When the reaction Al-O + HF → Al-F + H-O of one molecule with one Al-O bond in amorphous-phase Al$_2$O$_3$ (product side, one reacting bond of 1.88 Å picked for a low-energy TS, attacked Al centre bearing 5 O, departing O bearing 3 Al at 94° and 131° to the reacting bond) is calculated with r2SCAN+rVV10 (remark: a learned potential made the glass; other bonds change too), the distance from the attacked Al to the leaving O is 2.38 Å, the distance from the attacked Al to the molecule's F is 1.94 Å, the distance from the molecule's F to the transferred H is 2.60 Å and the distance from the leaving O to the transferred H is 0.98 Å.